First-principles data

Compound	Space group	System	Method	Remark	Result
dissociation of adsorbed CH₃C(CH₂)CH₃ into CH₃C(CH)CH₃* and H* on Al-terminated ZrAl₃(110) (D0₂₃ structure)	-	-	optB88-vdW//rev-vdW-DF2	the same calculation in rev-vdW-DF2 missed its lab check	activation barrier from the adsorbed reactant 1.39 eV; energy of the transition state relative to the gas-phase reactant 0.43 eV
Al(CH₃)₂Cl/Al₃Sc(111) (Al/Sc termination, acac precoverage 2.5 × 10¹⁴ cm⁻²)	-	2.03 nm² cell, acac: acetylacetonate	rev-vdW-DF2	this method missed its lab check on clean surfaces; an adsorbed state may be short-lived; the clean surface's cell may differ in width; it binds differently on the clean surface	change in adsorption energy from the clean surface (positive if weaker) 0.09 eV
AlHF₂* → AlF₂* + H* on the Al-terminated NiAl(100) surface	-	-	rev-vdW-DF2	this method missed its lab check	activation barrier from the adsorbed reactant 0.38 eV; energy of the transition state relative to the gas-phase reactant -2.13 eV
amorphous indium gallium zinc oxide with an atomic ratio of In:Ga:Zn = 1:3:6	-	O atom (bonded to 1 In, 1 Ga and 1 Zn; 3.81 Å from the defect) at an O vacancy (charge 0; the missing O was bonded to 3 In and 1 Zn; nearest metals In at 2.0 Å, Zn at 2.4 Å, In at 2.5 Å, In at 2.5 Å and In at 3.0 Å)	DFT (r2SCAN)	such values missed their lab check; a learned potential made the glass; it may ionize in a larger cell	quadrupole coupling C_Q of ¹⁷O 4.49 MHz; field-gradient asymmetry η 0.86
hexagonal La2O3	P-3m1	vacancy of La next to interstitial H, charge -2, C1 but nearly Cs symmetry, local vibrational mode: the 2nd highest of 3, a bend or wag of H across its bond to O	DFT (r2SCAN)	-	harmonic wavenumber 629 cm-1; harmonic wavenumber (¹⁸O in place of ¹⁶O at an O 0.97 Å from the defect's H) 627 cm-1
romarchite (OSn)	-	potassium–hydrogen complex (K(Sn)–Hᵢ), charge 0, C1 but nearly Cs symmetry, local vibrational mode: the 3rd highest of 3, a bend or wag of H across its bond to O	DFT (r2SCAN)	the structure may be metastable in r2SCAN	harmonic wavenumber 785 cm-1; harmonic wavenumber (D in place of the defect's H) 577 cm-1; harmonic wavenumber (¹⁸O in place of ¹⁶O at an O 0.98 Å from the defect's H) 783 cm-1
gas-phase dissociative ionization e⁻ + CoH(cod) → Co(cod) + H⁺ + 2 e⁻	-	cod: 1,5-cyclooctadiene	B2GP-PLYP-D3(BJ)//ωB97X-D3(BJ)	not checked against measurements; a ground state's spin is unsure; spin-contaminated; an electronic state is unsure	thermochemical threshold energy at 0 K 16.04 eV
a-Al₂O₃/a-Si₃N₄ interface with a nearby nitrogen vacancy	-	site in the amorphous Si₃N₄ film, 4.1 Å off interface 2, CN = 2 (Si)	hybrid DFT (HSE06)	one site in one model; this method missed its lab check	vertical level above valence band of amorphous Si3N4 (charge 0 to -1) 3.80 eV; relaxation energy after the vertical transition (charge 0 to -1) 0.82 eV; vertical level above valence band of amorphous Si3N4 (charge -1 to 0) 2.00 eV; relaxation energy after the vertical transition (charge -1 to 0) 0.98 eV; mass-weighted displacement ΔQ between the charge states (0/-1) 2.2 amu^½ Å
reaction of H₃PO₄ with SiF₃–NHCH₃ (model compound for SiCN) that cleaves the Si–N linkage in aqueous solution	-	extra explicit waters: 3, etchant: 1 M, mechanism: associative	PBE0-D3(BJ)/SMD//B3LYP-D4	this method missed its lab check	Gibbs energy of the reactant complex relative to the separated reactants (25 °C) 25.9 kJ/mol; Gibbs energy of the first intermediate relative to the separated reactants (adduct, 25 °C) 10.1 kJ/mol; Gibbs energy of the second transition state relative to the separated reactants (2 H transfers, 25 °C) 11.9 kJ/mol; Gibbs energy of the second intermediate relative to the separated reactants (adduct, 25 °C) -47.9 kJ/mol; Gibbs energy of the third transition state relative to the separated reactants (Si-O forms, 25 °C) -27.6 kJ/mol; Gibbs energy of the third intermediate relative to the separated reactants (adduct, 25 °C) -58.8 kJ/mol
a single Sb adatom on bare α-Al2O3(0001)	-	-	HSE06+D3(BJ)//r2SCAN+rVV10	not checked against measurements	adsorption energy from the free atom (negative if bound) -1.185 eV
4L GaS (AbbA/BaaB/AccA/CaaC)	-	stacking order: bottom → top, anions: uppercase	optB86b-vdW	not checked against measurements	valence band maximum relative to the vacuum above -5.910 eV; conduction band minimum relative to the vacuum above -4.108 eV
the product complex of the gas-phase protolysis Co(EtCp)2 + CH3OH → Co(CH3O)(EtCp) + EtCpH	-	doublet; EtCpH: 1-ethylcyclopentadiene	ωB97X-D3(BJ)	-	entropy at 298 K and 1 bar relative to the separated reactants -163.8 J/(mol K); total Hirshfeld charge on the first reactant's atoms 0.22 e; net spin population on the first reactant's atoms 0.92
BN	F4̄3m, no. 216	carbon–vacancy complex (C(B)–V(B)), charge 0, spin 1, about Cs symmetry, nucleus: C with 4 N at 1.40 to 1.53 Å, part of the defect, 4.04 Å from the atom with the most spin	DD-PBE0 on HSE06 geometries	-	isotropic ¹³C hyperfine coupling a -0.14 MHz; axial ¹³C hyperfine coupling b (A∥ = a + 2b) 0.39 MHz; net spin on the atom (in its Voronoi cell) 0.000 electrons
clean GaAs(110) slab	-	Ti atom (in Cl3Ti; bonded to 3 Cl, and to As of the surface) of the adsorbed product of the step TiCl4 → TiCl3* + Cl*, coverage 0.74 × 10¹⁴ cm⁻²	r2SCAN on r2SCAN+rVV10 geometries	the product may have lower forms	Bader charge of Ti (ground state) 1.81 e
bare Cu2O(111)	-	surface Cu atom (bonded to 2 H and O, and to B of the adsorbate; 0.5 Å below the adsorbate-free surface's top heavy atom) beside reacted B2H6 (rearranged), coverage 0.81 per nm²	HSE06 ΔSCF on r2SCAN+rVV10 geometries	its lab check passed, but had no case like this; another termination may be more stable; the surface is metastable, as it has a lower form; includes a rearrangement of the slab; other products may be lower; less sure for a transition metal in a compound	core-level Cu 2p3/2 binding-energy shift (relative to the substrate's own line) 0.47 eV
amorphous gallium-zinc oxide (5:1 Ga:Zn)	-	Ga atom (bonded to 5 O; 3.91 Å from the defect) at an O vacancy (charge +2; the missing O was bonded to 3 Ga; nearest metals Ga at 1.9 Å, Ga at 2.6 Å, Ga at 2.8 Å, Ga at 3.0 Å and Ga at 3.0 Å)	LAK on r2SCAN geometries	such values missed their lab check; a learned potential made the glass; includes a lasting rearrangement of the glass	quadrupole coupling C_Q of ⁷¹Ga -10.1 MHz